Sr2MnS4 (I4/mmm, no. 139), (001) in-plane biaxial strain of +2.4% by WC -> magnetic moment 0.5 μB/atom
Ba3ZrTi2O9 (P4/mmm, no. 123), (001) in-plane biaxial strain of -3.6% by PBEsol -> strain normal to the (001) plane 2.428 %
FeAlO2Cl2, 2D form by revPBE (remark: not the ground state) -> calculated band gap 0.0 eV
NiO2, 2D form, under an in-plane biaxial strain of +3% by PBEsol (remark: without LO-TO splitting) -> highest zone-center phonon 630 cm-1
AuAsSn2O6 (Pmm2, no. 25) by MACE-MPA-0 (machine-learned potential) -> volume 14 Å³/atom
GdLaPd4 (F-43m, no. 216), (001) in-plane biaxial strain of -1% by PBEsol -> density 10.68 g/cm³, mean distance to the nearest neighbour 2.836 Å, shortest distance from La to its first shell of neighbours 3.158 Å, longest distance from La to its first shell of neighbours 3.316 Å, strain normal to the (001) plane 1.314 %
In7P5As2 (C2, no. 5), ordering with C2 symmetry, 48% of pairs unlike by PBE -> hole mass (harmonic mean over directions) 0.069 m_e
ordered In0.5Ga0.5Se, 2D form by PBE -> calculated smallest direct gap 1.768 eV